DFT results

HSE06 ΔSCF on r²SCAN geometries gives N on Se's site next to O on Se's site in 2H-WSe2 (space group P63/mmc) (2H polytype, at the measured lattice, charge -1, atom: N with 3 W at 2.02 Å and 1 O at 2.40 Å, part of the defect) (remark: such values missed their lab check) a ΔEB(N 1s) relative to N_Se (q = -1) of -0.10 eV.
transition-state theory on ωB97M-V//PBE0-D3(BJ) predicts that the gas-phase reaction SnMe3(NHiPr) → SnHMe3 + HN=CMe2 (remark: not checked against measurements) has a log10 of the first-order rate coefficient at the high-pressure limit, in s⁻¹, at 200 °C of -13.3, a log10 of the first-order rate coefficient at the high-pressure limit, in s⁻¹, at 300 °C of -8.6 and a log10 of the first-order rate coefficient at the high-pressure limit, in s⁻¹, at 400 °C of -5.3.
TASK on r²SCAN geometries predicts that Ge-site-doped SiGe (F-43m) with 2.2×10²⁰ Sn atoms per cm³ (0.926% of that sublattice) (ordered alloy, periodic array of neutral dopants, at the undoped r2SCAN lattice, no spin-orbit coupling) (remark: not checked against measurements) has an rms electron–defect scattering matrix element of the dopant multiplied by supercell volume Ω, for q = 0.38 Å⁻¹ at 0.00 eV from the conduction band edge of 22 eV Å³.
B3LYP-D4/C-PCM with 12 explicit outer waters predicts that the aqueous [In(NH3)5(H2O)]³⁺ ion (octahedral, singlet) has a ⟨r(In–NH₃)⟩ of 2.272 Å, an average In–OH₂ bond length of 2.283 Å, a number of solute–H···OH₂ hydrogen bonds to the outer waters of 9 and a total number of HBs accepted from the outer solvating waters of 1.
harmonic transition-state theory on optB88-vdW//rev-vdW-DF2 predicts that the reaction Ni(tmeda)Cl2* → Ni(CH3N(CH2)CH2CH2N(CH3)CH3)Cl2* + H* on Al/Ni-terminated NiAl(110) precovered with 12.2 Al per nm² (1.64 nm² cell, tmeda: tetramethylethylenediamine) (remark: the same calculation in rev-vdW-DF2 missed its lab check on clean surfaces' barriers; an adsorbed state may be short-lived; it may split as it lands; only an estimate, as no saddle converged; may be too fast, as any rise to the separated fragments isn't counted) has a log10(k1/s⁻¹), forward step, T = 200 °C of 4.8, a log10(k1/s⁻¹), forward step, T = 300 °C of 6.0 and a log10(k1/s⁻¹), forward step, T = 400 °C of 6.9.
r²SCAN+rVV10 gives an inhibitor layer of 1,3-diisopropylimidazol-2-ylidene (bound by IiPr → IiPr*) on bare Cu(111) (1.48 nm² cell, 0.7 molecules per nm²) a van der Waals footprint of the molecules as a fraction of the surface area of 0.36, a diameter of the largest pinhole in the layer of 7.1 Å and an average height of each molecule's highest atom above the surface of 5.4 Å.
DFT (r2SCAN) predicts that the L12 Al3Sc(111) / 7 atomic planes of N-terminated rock-salt TaN(111) / L12 Al3Sc(111) junction (listed from the bottom up, matched at 4:13:4 surface cells, strained by up to 2.1%, each crystal's close-packed rows turned from the last one's by 14° then 14°, the two leads aligned) (remark: an idealized interface) has a bottom Al3Sc net charge per area (Bader partitioning) of 9.8 e/nm², a TaN net Bader charge per unit interface area of -19.4 e/nm² and a net Bader charge per area of the upper Al3Sc of 9.6 e/nm².
r²SCAN+rVV10 gives the band of the symmetric Si-C stretch of CH3 bonded to Si (one mode per cell) at the reacting site after the step O-H* + SiMe3(NMe2) → O-SiMe3* + HNMe2 on hydroxylated (-111)-oriented monoclinic HfO2 surface with 2.3 × 10¹⁴ terminal and 2.3 × 10¹⁴ bridging OH per cm² (1.3 nm² cell) (remark: the product may have lower forms) an average length of the stretching bonds of 1.866 Å and a Cartesian IFC between the bonded atoms in the bond direction of 14.9 eV/Å².
ωB97M-V/SMD//B3LYP-D4 gives the first TS of the aqueous Si(OH)F2-OSiH3 + H2SO4 reaction (Si-O bond breaking, cluster model of SiO2) (3 further explicit waters, etchant at 1 mol/L, its parts already together, associative path; at this point: Si-O forms) a Si-O Wiberg bond order (bond to the leaving group) of 0.75, a q_IAO(central Si) of 2.02 e, a partial charge on the leaving oxygen from intrinsic atomic orbital analysis of -1.02 e and a Wiberg index of the developing Si···O bond of 0.22.
ωB97M-V//r²SCAN+rVV10 predicts that the reaction [CHO2]* + MoO2Cl2 → Cl* + [CHO2]MoO2Cl at a full inhibitor layer of HCOOH (bound by HCOOH + OH* → CHO2* + H2O; 4.1 per nm²) on amorphous SiO2 with 4.1 OH per 100 Å² of surface (1.45 nm² cell) (remark: not checked against measurements; an unconfirmed saddle; one patch of a glass that a learned potential made; the slab has a lower form) has a saddle-point energy relative to the isolated reactants of 0.82 eV and an Ea from the adsorbed state of 1.83 eV.
ωB97M-V//ωB97X-D3(BJ) predicts that the gas-phase dissociation BH2Me⁺ → BH2⁺ + CH3 (remark: not checked against measurements) has a dissociation energy D_0 of 1.91 eV.
HISS predicts that the point defect Mn_Ga in beta-gallium oxide (on the Ga site with 6 O neighbours at a mean 2.00 Å, net spin 3 μB at charge +1 and 4 μB at charge 0) (remark: from an extrapolated curve; such barriers missed their lab check, and real ones can be far lower) has an Eb,n (classical, CC diagram, q = +1 before capture) of 0.53 eV.
r²SCAN-D4/SMD//B3LYP-D4 with no outer waters predicts that the aqueous conversion of [Cu(NH2OH)(OH)(H2O)3]⁺ (square pyramidal, doublet, ligand bound by 1 amine N, protonated at O on N) to [Cu(NH2OH)(OH)(H2O)2]⁺ (square planar, doublet, ligand bound by 1 amine N, protonated at O on N) (balanced by liquid water; ligand, in any protonation state: hydroxylamine) (remark: not checked against measurements) has a standard Gibbs free energy change at 25 °C of 10.8 kJ mol⁻¹.
r²SCAN+rVV10//rev-vdW-DF2 gives the splitting of a C6 chain into CCCCC and a single carbon atom (all adsorbed) on the silicon-terminated (111) face of CoSi2 (chain-C6: a chain of bare carbon atoms) (remark: the same calculation in rev-vdW-DF2 missed its lab check; the surface itself rearranges) a transition-state energy relative to the adsorbed reactant of 1.38 eV.
DFT (PBEsol) gives CaC2-type yttrium dicarbide (remark: not checked against measurements) a resistivity–mean free path product for transport along a, constant-λ approximation of 11.7 ×10⁻¹⁶ Ω m², a ρ₀λ product along c (constant mean free path approximation) of 8.09 ×10⁻¹⁶ Ω m² and a product of bulk resistivity and electron mean free path, averaged over current directions, with constant mean free path of 10.2 ×10⁻¹⁶ Ω m².
scalar-relativistic r²SCAN predicts that an isolated Cu⁰–Cs⁰ atom pair (lowest electronic state found, the interaction energy over the bare nuclei's repulsion) (remark: not checked against measurements) has a screening function of the repulsive pair potential at 0.8 Å of 0.0154, a screening function of the repulsive pair potential at 0.9 Å of 0.0104, a screening function of the repulsive pair potential at 1 Å of 0.00707, a screening function of the repulsive pair potential at 1.1 Å of 0.00486, a screening function of the repulsive pair potential at 1.2 Å of 0.00339 and a screening function of the repulsive pair potential at 1.3 Å of 0.00237.
PBEsol + Boltzmann transport with a constant mean free path gives C14 HfAl2 (r2SCAN structure) (remark: the same calculation in r2SCAN missed its lab check; a component's sign depends on the scattering that is assumed) an ordinary Hall coefficient for B ∥ a and ωcτ ≪ 1 at 295 K (RH < 0 for electrons) of 6.96 ×10⁻¹⁰ m³/C, a low-field ordinary RH (295 K, H ∥ c) of 4.29 ×10⁻¹⁰ m³/C and an orientationally averaged weak-field ordinary Hall coefficient at 295 K of 6.07 ×10⁻¹⁰ m³/C.
scalar-relativistic Hartree-Fock predicts that an isolated K⁰–Fe⁰ atom pair (lowest electronic state found, relative to the separate atoms) (remark: not checked against measurements) has an energy relative to the separated atoms at R = 1.1 Å of 51.66 eV, an energy relative to the separated atoms at R = 1.2 Å of 36.71 eV, an energy relative to the separated atoms at R = 1.3 Å of 26.22 eV, an energy relative to the separated atoms at R = 1.4 Å of 18.94 eV, an energy relative to the separated atoms at R = 1.5 Å of 13.92 eV and an energy relative to the separated atoms at R = 1.6 Å of 10.47 eV.
optB88-vdW//rev-vdW-DF2 gives the splitting of surface-bound OH into adsorbed hydrogen and oxygen atoms on Rh(111) (remark: not checked against measurements) a reaction energy at infinite separation of the adsorbed species of -0.25 eV.
r²SCAN+rVV10 gives SiMe3(NMe2) adsorbed on Ru(0001), with a quarter layer of O in hcp hollows (2×2) (coverage 0.99 per nm², intact) (remark: not checked against measurements) an adsorption energy (negative if bound) of -1.21 eV.
r²SCAN+rVV10 predicts that the etch step Cl2(g) → 2 Cl (each on 3 Pd) (Cl2 breaking its Cl-Cl bond) on adsorbate-free Pd(111) (1.05 nm² cell) (remark: not checked against measurements; no saddle was found; r2SCAN+rVV10's magnetism here may be an artefact) has an activation energy from the initial state of 0.00 eV.
detailed balance with unit sticking on rev-vdW-DF2 predicts that HI on Si-terminated RhSi(011) in the MnP structure, indexed with b < a < c (remark: this method missed its lab check on binding energies; some starts fell apart, so it may be short-lived) has a log10 of the desorption rate constant in s⁻¹ at 200 °C of 10.2, a log10 of the desorption rate constant in s⁻¹ at 300 °C of 10.9 and a log10 of the desorption rate constant in s⁻¹ at 400 °C of 11.4.
scalar-relativistic r²SCAN gives an isolated Cl⁰–Te⁰ atom pair (lowest electronic state found) an ε_HOMO(R = 2 Å) of -5.00 eV and an ε_HOMO(R = 2.2 Å) of -5.38 eV.
HSE06 on r²SCAN geometries predicts that an O atom (bonded to 3 Ga at 1.84 to 1.92 Å) in low-density amorphous InGaZnO4 (4.75 g/cm³) (defect-free, quenched sample 7) (remark: such values missed their lab check; a learned potential made the glass) has an electric quadrupole coupling constant C_Q of the O-17 nucleus of 5.84 MHz.